Computed values

Task: estimate the optB88-vdW//r²SCAN+rVV10 result for the reaction HfCl4 → HfCl3* + Cl* at a full inhibitor layer of isopropanol (bound by iPrOH + OH* → C3H7O* + H2O; 5.0 per nm²) on amorphous HfO₂ surface with an OH density of 6.7 nm⁻² (1.19 nm² cell) (remark: not checked against measurements; from a constrained structure, not a true saddle; one patch of a glass that a learned potential made).
Answer: transition-state energy (relative to the separated reactants) 0.68 eV, activation barrier (from the adsorbed state) 1.29 eV and shift of the transition-state energy by the inhibitor (inhibited less uninhibited surface, each at its best site) 2.68 eV

Task: estimate the r²SCAN+rVV10 result for the reaction Ru(chd)(CO)3 → Ru(chd)(CO)2* + CO* (Ru(chd)(CO)3 = tricarbonyl(1,3-cyclohexadiene)ruthenium) at a full inhibitor layer of pyridine (bound by pyridine → C5H4N* + ½ H2; 4.7 per nm²), less one molecule per cell, on clean Cu(111) surface (1.48 nm² cell) (remark: not checked against measurements; an unconfirmed saddle; the inhibitors move aside, over an unknown barrier).
Answer: transition-state energy (relative to the separated reactants) 0.63 eV, activation barrier (from the adsorbed state) 1.30 eV and shift of the transition-state energy by the inhibitor (inhibited less uninhibited surface, each at its best site) 1.68 eV

Q: What does rev-vdW-DF2//r²SCAN+rVV10 give for the reaction [C5H7N2]* + Ru(tmm)(CO)3 → [C5H7N2]Ru(tmm)(CO)2* + CO (Ru(tmm)(CO)3 = tricarbonyl(trimethylenemethane)ruthenium) at a full inhibitor layer of 1,3-dimethylimidazol-2-ylidene (bound by IMe → C5H7N2* + ½ H2; 3.4 per nm²) on bare TiN(100) (1.78 nm² cell) (remark: not checked against measurements; from a constrained structure, not a true saddle)?
A: The transition-state energy (relative to the separated reactants) is 3.56 eV.

Task: estimate the r²SCAN+rVV10 result for the reaction [C4H7O]* + MoF6 → F* + [C4H7O]MoF5* at a full inhibitor layer of butanal (bound by butanal → C4H7O* + ½ H2; 4.0 per nm²) on clean W(110) surface (1.48 nm² cell) (remark: not checked against measurements; the top may be a constrained point on the way into the layer).
Answer: transition-state energy (relative to the separated reactants) -0.82 eV

Task: estimate the rev-vdW-DF2//r²SCAN+rVV10 result for the reaction Ru(tmm)(CO)3 → C7H5O3Ru* + H* (by C-H scission; Ru(tmm)(CO)3 = tricarbonyl(trimethylenemethane)ruthenium) at a full inhibitor layer of butylsilane (bound by SiH3(nBu) → SiC4H10* + H2; 6.3 per nm²) on bare Ru(0001) (1.57 nm² cell) (remark: not checked against measurements; a surface atom is drawn up, over an unknown barrier; from a constrained structure, not a true saddle; the reference layer relaxed to a lower form).
Answer: transition-state energy (relative to the separated reactants) 8.18 eV, activation barrier (from the adsorbed state) 8.49 eV and shift of the transition-state energy by the inhibitor (inhibited less uninhibited surface, each at its best site) 11.22 eV